Computed values

| Formula | Symmetry | Case | Theory | Remark | Result |
|---|---|---|---|---|---|
| bond scission of adsorbed SiHF that gives SiF* and H* on platinum (111) | - | - | harmonic transition-state theory on r2SCAN+rVV10//rev-vdW-DF2 | the same calculation in rev-vdW-DF2 missed its lab check on barriers; the saddle is mainly another motion than the bond's breaking | 200 °C forward rate constant, log10(k/s⁻¹) 12.2; 300 °C forward rate constant, log10(k/s⁻¹) 12.3; 400 °C forward rate constant, log10(k/s⁻¹) 12.3; log10 of the reverse rate constant in s⁻¹ at 300 °C, per site at unit coverages 2.8 |
| amorphous InGaZnO4 (bare surface) | - | recoil ejection of Zn from the surface, 1.16 nm² slab at 0 K, Zn launched along the outward normal from 1.55 Å below the top atom, 3 bonds to substrate O | r2SCAN molecular dynamics | not checked against measurements; a learned potential made the glass | min. recoil energy required for ejection 11.3 eV; recoil threshold in units of the frozen-atom removal energy 1.62 |
| clean m-ZrO2(-111) | - | C atom (bonded to N and 2 C; one of 2 alike) of intact adsorbed benzotriazole, at a coverage of 0.75/nm² | r2SCAN ΔSCF on r2SCAN+rVV10 geometries | not checked against measurements | core-level C 1s binding-energy shift (relative to C bonded to N and 2 C in gaseous benzotriazole, a mean over 2 such atoms) 0.28 eV; initial-state part of the C 1s shift (relative to C bonded to N and 2 C in gaseous benzotriazole, a mean over 2 such atoms) 1.50 eV; final-state (screening) part of the C 1s shift (relative to C bonded to N and 2 C in gaseous benzotriazole, a mean over 2 such atoms) -1.22 eV |
| amorphous Ga-Zn mixed oxide with a molar Ga-to-Zn ratio of 2:1 | - | Ga atom (bonded to 4 O; 2.90 Å from the defect) at interstitial H (charge -1; as H on metal; nearest metals Ga at 1.6 Å, Zn at 2.1 Å, Zn at 2.8 Å, Ga at 2.9 Å and Zn at 3.5 Å) | r²SCAN | not checked against measurements; a learned potential made the glass; usually not the lowest form at this charge; includes a lasting rearrangement of the glass; without the cell's charged background, about 0.2 eV higher per unit of positive charge; with the core hole its sign may differ | initial-state chemical shift of the Ga 1s binding energy from its mean in the defect-free film 0.18 eV; initial-state chemical shift of the Ga 1s XPS binding energy from the same atom's defect-free value -0.12 eV |
| OH-terminated m-HfO2(-111) (terminal OH: 2.3 nm⁻², bridging OH: 2.3 nm⁻²) | - | surface O atom (bonded to 2 H and Hf; donating an H bond to Cl; 0.1 Å above the adsorbate-free surface's top heavy atom) beside reacted GeCl4 (split into Cl3Ge (on Hf and O) and Cl (on Hf)), at a coverage of 0.76/nm² | r2SCAN+rVV10 | other products may be lower | smallest bonded O–H distance 0.96 angstrom; length of the longest oxygen–hydrogen bond 1.01 angstrom; internuclear distance of the oxygen-hafnium bond 2.22 angstrom; H···Cl hydrogen-bond length (as donor) 1.95 angstrom |
| elemental silicon (Si) | Fd-3m | interstitial Ga at the Frank partial of interstitial type, Burgers vector 1/3⟨111⟩, line along ⟨110⟩, fault plane (111), core structure: 5/7 ring, with every atom fourfold, one defect per 15.4 Å of line | HSE06 on r2SCAN geometries | not checked against measurements | thermodynamically stable defect charge state at the core, midgap Fermi level 1 e; thermodynamically stable defect charge state in bulk, midgap Fermi level 1 e; (+1/-1) transition level above the bulk valence band maximum for the defect at the dislocation core 0.60 eV |
| Cu(P(CH3)3)Cp adsorbed on Al/Cu-terminated θ-CuAl2(101) | - | - | detailed balance with unit sticking on r2SCAN+rVV10//rev-vdW-DF2 | the same calculation in rev-vdW-DF2 missed its lab check on binding energies; a bond is so stretched that an adsorbate may be little more than its pieces; some starts fell apart, so it may be short-lived | log10 k_des(200 °C) in s⁻¹ -2.0; log10 k_des(300 °C) in s⁻¹ 1.4; log10 k_des(400 °C) in s⁻¹ 3.8 |
| amorphous Ga-Zn mixed oxide with a molar Ga-to-Zn ratio of 1:1 | - | Zn atom (bonded to 3 O and 1 H; to 3 O without the defect; 1.71 Å from the defect) at interstitial H (charge -1; as H on metal; nearest metals Zn at 1.7 Å, Zn at 1.7 Å, Zn at 2.8 Å, Zn at 3.1 Å and Ga at 3.2 Å) | LAK on r2SCAN geometries | such values missed their lab check; a learned potential made the glass; usually not the lowest form at this charge | electric quadrupole interaction constant C_Q(⁶⁷Zn) 32.8 MHz |
| tetragonal rutile tin(IV) oxide | - | complex formed by a Nb substitutional on Sn and the Sn vacancy, ground-state structure at each charge state q | HSE | not checked against measurements | formation enthalpy change ΔHf of the defect (q = -3, EF = E_VBM) at -1.5% hydrostatic volumetric strain 143 meV; formation enthalpy change ΔHf of the defect (q = -3, EF = E_VBM) at +1.5% hydrostatic volumetric strain -166 meV; ΔE_form (-2% biaxial strain, (001) plane, q = -3, EF at VBM) 348 meV; ΔE_form (+2% biaxial strain, (001) plane, q = -3, EF at VBM) -414 meV; formation enthalpy change of the defect in charge state -3 with uniaxial loading along [100] to -1% strain, preferred orientation, Fermi energy at the valence-band edge 45 meV; formation enthalpy change of the defect in charge state -3 with uniaxial loading along [100] to +1% strain, preferred orientation, Fermi energy at the valence-band edge -36 meV |
| Al(CH3)2* on Al-terminated RuAl(100) precovered by CO* at 11.2 nm⁻² | - | 1.07 nm² of surface per periodic cell | rev-vdW-DF2 | this method missed its lab check on clean surfaces; the layer rearranges into a higher form than its reference, and a lower one may exist; an adsorbed state may be short-lived; it binds differently on the clean surface | weakening of adsorption relative to the clean surface (positive if weaker) 1.32 eV |
| V_O near the interface of orthorhombic Hf0.5Zr0.5O2 with its (100) face on amorphous Al2O3 | - | z = 5.1 Å into a-Al2O3 (z = 0 at interface 1), bonding neighbors: 3 Al | HISS | one site in one model; a nearby site is lower; a lower state of another sort isn't counted; a lower structure may be missing; the same calculation in HSE06 missed its lab check | U_eff = E(q+1) + E(q−1) − 2E(q) at q = +1 -0.01 eV |
| α-cristobalite SiO2(101) with 4.9 single silanols per nm² | - | reaction O-SiHMe2* + NH3 → O-SiMe2(NH2)* + H2 (co-reactant's ligand exchange; following O-H* + SiH2Me2 → O-SiHMe2* + H2; the grafted Si is bonded to one O of the surface), 1.63 nm² cell | transition-state theory on HSE06-D3(BJ)//r2SCAN+rVV10 with a CCSD(T) cluster correction | r2SCAN+rVV10 missed its lab check on barriers | log10(k/s⁻¹) from the adsorbed state at 300 °C -2.8; log10(k/s⁻¹) from the adsorbed state at 400 °C -0.9 |
| amorphous In-Ga-Zn oxide (In:Ga:Zn = 1:4:1) | - | Ga atom (with a share of the trapped electrons; neighbours O at 1.92, 2.01, 2.04 and 2.11 Å; nearest metal Zn at 2.73 Å; 1.56 Å from the defect) at an O vacancy (charge 0; the missing O was bonded to 2 Ga and 1 Zn; nearest metals Ga at 1.6 Å, Zn at 1.7 Å, Ga at 2.2 Å, Ga at 2.6 Å and In at 3.3 Å) | r2SCAN ΔSCF | not checked against measurements; a learned potential made the glass | EB(Ga 2p) − ⟨EB(Ga 2p, defect-free film)⟩ -0.75 eV |
| amorphous In-Zn mixed oxide with a molar In-to-Zn ratio of 2:1 | - | In atom (neighbours O at 2.02, 2.27, 2.27 and 2.30 Å; H at 1.77 Å; nearest metal In at 3.01 Å; 1.77 Å from the defect) at an O vacancy holding one H (charge -1; as H on metal; the missing O was bonded to 3 In and 1 Zn; nearest metals In at 1.8 Å, In at 2.3 Å, Zn at 2.7 Å, In at 3.7 Å and In at 3.8 Å) | HSE06 ΔSCF on r2SCAN geometries | not checked against measurements; a learned potential made the glass; it may ionize in a larger cell; metals trap two of the electrons, and in HSE06 such forms are almost never as stable as charge +1; without the cell's charged background, about 0.2 eV higher per unit of positive charge | EB(In 3d) − ⟨EB(In 3d, defect-free film)⟩ 0.32 eV |
| gas-phase oxidative addition of GeH4 to the acetylacetonate complex Rh(C2H4)(acac), yielding RhH(C2H4)(GeH3)(acac) | - | acac: acetylacetonate | ωB97X-D3(BJ) | the bond is only partly broken in the product | molar reaction entropy ΔrS at T = 298 K and p = 1 bar -148.3 J/(mol K); ΔZPE of reaction 9.9 kJ/mol |
| wurtzite gallium mononitride | - | complex formed by a Mn substitutional on Ga and a S substitutional on N, charge +1, spin 2, about Cs symmetry, nucleus: N with 4 Ga at 1.96 to 1.98 Å, 2.75 Å from the atom with the most spin | HSE | - | ¹⁴N HFC principal value Aii (lowest in magnitude) 2.54 MHz; intermediate-magnitude principal value of the ¹⁴N hyperfine tensor 2.76 MHz; largest-magnitude principal value of the ¹⁴N hyperfine tensor 4.18 MHz; core-polarization correction to the ¹⁴N Fermi-contact hyperfine coupling -0.18 MHz |